Calculated properties

Calculations on a (100)-oriented C2CuU surface in P4/nmm (5.2 Å thick film) with r²SCAN (remark: doubtful) yield a work function Φ of 3.13 eV.
Calculations on the (11-20) surface of Sc2AsTe in P63/mmc (9.8 Å film) with PBEsol yield a work function Φ of 3.77 eV.
With PBEsol, we obtain for a (101)-oriented BaCoGe surface in P4/nmm (14.8 Å thick film) a work function Φ of 3.20 eV.
With r2SCAN+rVV10, we obtain for a (110)-oriented Al2Ir2NiRu3 surface in P4/mmm (5.8 Å thick film) a work function Φ of 5.07 eV.